[PBE] Br3 Cs1 Ti1 in P6_3/mmc, +3% uniaxial strain along [1-100]: average lateral strain = -0.647 %
[GFN1-xTB (tight binding)] Ti4NbN5 in C2/m, +1% biaxial strain in the (010) plane: atomic volume = 8.7 Å^3/atom
[PET-OMat-S (machine-learned potential)] B1 In5 P6 in Cm: atomic volume = 23.3 Å^3/atom
[PBE+U] Eu2Ru5Ge9 in I4/mmm: atomic volume = 17.1 Å^3/atom
[PBE] O6 Pb2 Ti1 Zr1 in P4/mmm: Hill shear modulus = 83.58 GPa, Hill Young's modulus EH = 214.5 GPa, second-order elastic constant C11 = 278.3 GPa, second-order elastic constant C12 = 119.5 GPa, second-order elastic constant C13 = 101.5 GPa [observed: PbZr0.5Ti0.5O3 (alloy): shear modulus = 30 GPa (ceramic, sample possibly porous)]
[PBEsol] Co1 Fe1 Ni1 Pt1 in Pmmm, +0.75% uniaxial strain along [010] (remark: doubtful): Fermi-surface average of vF = 3.678 10⁵ m/s
[revPBE] Ba2GaTaN4 in P4mm: calculated direct band gap = 0.787 eV
[PBE] Sn3Si5 in R3m, on the lattice of Ge3Si5: average nearest-neighbor distance ⟨dNN⟩ = 2.326 Å, average nearest-neighbor distance at the 4-coordinate Sn site = 2.482 Å
[PBEsol] Ba1 Cl2 in Pnma, -2.25% biaxial strain in the (100) plane: me* = 0.67 m0
[PBE0@PBE] Hf1 Pt1 Se4, atomically thin sheet: calculated direct band gap = 1.966 eV
[PBEsol] Al1 Ga2 In1 Sb4 in Pmm2, at 2 GPa: min. optical phonon freq. at Γ (imag. as negative) = 33.96 cm⁻¹
[GW (G0W0@PBE)] GeSi5 in I-4m2, at 4 GPa: calculated band gap = 0.96 eV